Formula  System  Theory  Remark  Core-level Zr 3d5/2 binding-energy shift (relative to the substrate's own line) [eV]  Initial-state part of the Zr 3d5/2 shift (relative to the substrate's own line) [eV]  Final-state (screening) part of the Zr 3d5/2 shift (relative to the substrate's own line) [eV]
surface-hydroxylated m-ZrO2(-111) (4.5 OH_br/nm²)  surface Zr atom (bonded to 6 O, and to N of the adsorbate; 1.4 Å below the adsorbate-free surface's top heavy atom; one of 2 alike) beside intact adsorbed Zr(NEtMe)4, coverage 0.75 per nm²  r2SCAN ΔSCF on r2SCAN+rVV10 geometries  its lab check passed, but had no case like this; a bond of the surface opens; less sure for a transition metal in a compound  -0.09  -0.02  -0.07